Computed values

Q: What does r²SCAN give for hexagonal LaNi2Pt3 [P6/mmm, #191]?
A: The unscreened Drude plasma frequency ħω_p is 3.83 eV, the smallest eigenvalue of the unscreened plasma frequency tensor is 3.74 eV, the plasmonic quality factor −ε1/ε2 at 633 nm is 0.38, the solar absorptance of an opaque sample is 35 %, the light transmittance τv of a 10 nm layer is 23 % and the bandwidth of hyperbolic dispersion is 0.00 eV.

Q: What does r2SCAN+rVV10 give for monoclinic CoPt3Bi8 [P2/m, #10]?
A: The unscreened Drude plasma frequency ħω_p is 3.91 eV, the smallest eigenvalue of the unscreened plasma frequency tensor is 3.33 eV, the lowest plasmon energy is 15.85 eV, the solar absorptance of an opaque sample is 38 %, the light transmittance τv of a 10 nm layer is 14 % and the bandwidth of hyperbolic dispersion is 0.00 eV.

Q: What does r²SCAN give for rhombohedral AuIn2Ga [R3m, #160]?
A: The unscreened Drude plasma frequency ħω_p is 7.52 eV, the smallest eigenvalue of the unscreened plasma frequency tensor is 7.19 eV, the lowest plasmon energy is 11.22 eV, the plasmonic quality factor −ε1/ε2 at 633 nm is 1.3, the solar absorptance of an opaque sample is 20 % and the light transmittance τv of a 10 nm layer is 20 %.

Task: estimate the r²SCAN result for tetragonal CaIrSi [P4/nmm, #129].
Answer: unscreened Drude plasma frequency ħω_p 3.79 eV, lowest plasmon energy 16.94 eV, solar absorptance of an opaque sample 52 %, light transmittance τv of a 10 nm layer 33 %, bandwidth of hyperbolic dispersion 0.00 eV and interband ε2 averaged over 800–2500 nm 11

Q: What does r²SCAN give for monoclinic Ca4RhGa [C2/c, #15]?
A: The unscreened Drude plasma frequency ħω_p is 2.15 eV, the smallest eigenvalue of the unscreened plasma frequency tensor is 1.88 eV, the lowest plasmon energy is 10.08 eV, the plasmonic quality factor −ε1/ε2 at 633 nm is 0.55, the solar absorptance of an opaque sample is 40 % and the light transmittance τv of a 10 nm layer is 39 %.

Q: What does r²SCAN give for orthorhombic HfNb5Mo6 [Immm, #71]?
A: The unscreened Drude plasma frequency ħω_p is 7.33 eV, the smallest eigenvalue of the unscreened plasma frequency tensor is 6.89 eV, the lowest plasmon energy is 10.95 eV, the plasmonic quality factor −ε1/ε2 at 633 nm is 0.16, the solar absorptance of an opaque sample is 32 % and the light transmittance τv of a 10 nm layer is 21 %.

Q: What does r²SCAN give for full-Heusler Ru2CrAl [Fm-3m, #225]?
A: The unscreened Drude plasma frequency ħω_p is 2.59 eV, the lowest plasmon energy is 20.11 eV, the solar absorptance of an opaque sample is 40 %, the light transmittance τv of a 10 nm layer is 10 % and the interband ε2 averaged over 800–2500 nm is 23.

Task: estimate the r²SCAN result for orthorhombic CaMg4Cu2 [Cmmm, #65].
Answer: unscreened Drude plasma frequency ħω_p 6.76 eV, smallest eigenvalue of the unscreened plasma frequency tensor 6.59 eV, lowest plasmon energy 10.57 eV, plasmonic quality factor −ε1/ε2 at 633 nm 2.0, solar absorptance of an opaque sample 16 % and light transmittance τv of a 10 nm layer 38 %

Task: estimate the r²SCAN result for monoclinic Ba2Pd6InBi [C2/m, #12].
Answer: unscreened Drude plasma frequency ħω_p 2.59 eV, smallest eigenvalue of the unscreened plasma frequency tensor 1.96 eV, lowest plasmon energy 21.09 eV, solar absorptance of an opaque sample 47 %, light transmittance τv of a 10 nm layer 25 % and bandwidth of hyperbolic dispersion 0.00 eV

Task: estimate the r²SCAN result for tetragonal La6Sn3O2 [I4/mmm, #139].
Answer: unscreened Drude plasma frequency ħω_p 2.21 eV, smallest eigenvalue of the unscreened plasma frequency tensor 1.01 eV, lowest plasmon energy 12.60 eV, solar absorptance of an opaque sample 56 %, light transmittance τv of a 10 nm layer 37 % and bandwidth of hyperbolic dispersion 0.00 eV

Q: What does r²SCAN give for tetragonal ScTiN2 [P4/mmm, #123]?
A: The unscreened Drude plasma frequency ħω_p is 5.91 eV, the smallest eigenvalue of the unscreened plasma frequency tensor is 5.83 eV, the lowest plasmon energy is 1.87 eV, the width of the transparent region above the plasmon frequency is 0.00 eV, the solar absorptance of an opaque sample is 46 % and the light transmittance τv of a 10 nm layer is 71 %.

Q: What does r²SCAN give for hexagonal TiPdZn [P6_3/mmc, #194]?
A: The unscreened Drude plasma frequency ħω_p is 3.66 eV, the smallest eigenvalue of the unscreened plasma frequency tensor is 3.34 eV, the lowest plasmon energy is 12.50 eV, the plasmonic quality factor −ε1/ε2 at 633 nm is 0.26, the solar absorptance of an opaque sample is 39 % and the light transmittance τv of a 10 nm layer is 19 %.